First-principles data

Task: estimate the one-shot HSE06 on r2SCAN+rVV10 orbitals and geometries result for a free-standing (001) slab of polar orthorhombic (Pca21) Hf0.5Zr0.5O2 with 4 cation layers (polar axis: c, cation order: alternating Hf/Zr planes, H2O uptake per face: 2 per 26 Å² cell, face labels: by as-cut polarization) (remark: not checked against measurements).
Answer: parent-crystal ΔE vs. bulk monoclinic (P21/c) 66.7 meV per cation

Task: estimate the r2SCAN+rVV10 result for a free-standing (001) slab of polar orthorhombic (Pca21) HfO2 with 6 cation layers (bulk P ∥ c, 2 HF/face taken up in a 26 Å² cell, P+ and P− faces as cut) (remark: not checked against measurements).
Answer: parent-crystal ΔE vs. bulk monoclinic (P21/c) 44.8 meV per cation

Task: estimate the r2SCAN+rVV10 result for a free-standing (111) slab of polar orthorhombic (Pca21) ZrO2 with 5 cation layers (polar c axis, 2 O replaced with F (2 F per O) on each face of a 46 Å² surface cell) (remark: not checked against measurements).
Answer: parent-crystal ΔE vs. bulk monoclinic (P21/c) 34.8 meV per cation